According to r2SCAN+D3(BJ), a (100)-oriented orthorhombic ZrCuNaTe3 surface (#62) (7.4 Å film) has an electron work function of 3.55 eV. At the PBEsol level, a (110)-oriented cubic Mo3Nb surface (#225) (6.7 Å film) shows an electron work function of 4.78 eV. At the HSE06 level, a (10-10) thin film of AlZn2Pd6La3 (about 10 Å thick (on the ordered crystal's own axes), with Sc for the outermost La) (remark: doubtful: the cells may differ in a second way, such as a distortion that only some of them made, so their differences needn't come from the stated change) shows an electron work function of 4.07 eV. At the r2SCAN+SOC level, the (110) surface of HfAlC2 (P4/mmm) (6.8 Å film) shows an electron work function of 4.42 eV. According to WC, a neutral Al vacancy in a sheet of NaAlP2Se6 (40-atom cell) (remark: doubtful) has an electron work function of 6.01 eV. According to r2SCAN, a (11-20)-oriented hexagonal ZnPtBa surface (#187) (4.4 Å film) has an electron work function of 2.63 eV. At the LDA level, the (100) surface of Au5Cu4Ga2 (C2/m) (4.3 Å film) shows an electron work function of 4.81 eV. At the HSE06 level, a (110)-oriented tetragonal GaTa4B surface (#124) (8.5 Å film) shows an electron work function of 4.04 eV. At the r2SCAN+SOC level, a (001)-oriented tetragonal Sn6Rh4La surface (#121) (4.8 Å film) shows an electron work function of 4.59 eV. At the r2SCAN level, a (001)-oriented orthorhombic Ni3Rh2 surface (#71) (19.2 Å film) shows an electron work function of 4.60 eV. At the HSE06 level, a (001)-oriented orthorhombic In6TiSc5 surface (#71) (19.9 Å film) shows an electron work function of 3.86 eV. According to HSE06, a (100)-oriented monoclinic InAg5Au4 surface (#12) (21.7 Å film) (remark: doubtful: the k-mesh, or the interpolation on it, may be too coarse) has an electron work function of 4.36 eV. At the optPBE-vdW level, a (110)-oriented tetragonal ZnNb2Hf2 surface (#139) (4.7 Å film) shows an electron work function of 4.51 eV. At the HSE06 level, a (110)-oriented orthorhombic NiHf2C surface (#63) (9.8 Å film) shows an electron work function of 3.26 eV. At the r2SCAN level, a (10-10)-oriented trigonal Co3Fe2Ge surface (#164) (13.8 Å film) shows an electron work function of 4.15 eV. According to PBEsol+SOC, a (110)-oriented tetragonal Zn3CoTi4 surface (#123) (4.3 Å film) has an electron work function of 4.38 eV.